Computed values

Calculations on Si(N) in GaN (net spin 1 μB at charge +2 and 2 μB at charge +1, in a metastable form at charge +1) with HSE06 (remark: it has rearranged away from the named sites; one charge is never the lowest (negative U); the same atoms are lower as another defect; such values missed their lab check) yield an emission width at 0 K (hole capture at charge +1) of 0.35 eV.
With HSE06, we obtain for Pt(Si) in zinc-blende Si0.5Ge0.5 (an ordered alloy, net spin 1 μB at charge -1 and 0 μB at charge -2) (remark: the same atoms are lower as another defect; the spin is unsure; such values missed their lab check) an emission width at 0 K (hole capture at charge -2) of 0.11 eV.
With r2SCAN, we obtain for Ta(Hf) in ferroelectric orthorhombic HfO2 (net spin 1 μB at charge -2 and 0 μB at charge -3, in a metastable form at charge -3) (remark: one charge is never the lowest (negative U); such values missed their lab check) an emission width at 0 K (hole capture at charge -3) of 0.38 eV.
With DD-r2SCAN, we obtain for V(C) in 4H-SiC (on the quasi-cubic site of C, net spin 1 μB at charge -1 and 0 μB at charge -2) (remark: one charge is never the lowest (negative U); this level is far from its measurements; such values missed their lab check) an emission width at 0 K (hole capture at charge -2) of 0.36 eV.